DFT results

Formula  Symmetry  System  Theory  Remark  Equilibrium interstitial diffusion activation energy Q in the W-rich limit, measured from its lowest-energy site [eV]  Equilibrium interstitial diffusion activation energy Q in the N-rich limit, measured from its lowest-energy site [eV]
cubic tungsten mononitride (WN)  #221  Zr in solid solution, chemical-potential range limited by precipitation of the pure elements or by vacancies forming spontaneously, without other compounds as competing phases  r²SCAN  not checked against measurements; this route is in doubt  6.35  7.16